DFT results

[AFQMC on cohesion (with the RPA's size correction)] SrCu2S2 in I41/amd: E_coh (AFQMC) = 4.11 eV/atom, relative correlation contribution to the cohesive energy = 40 %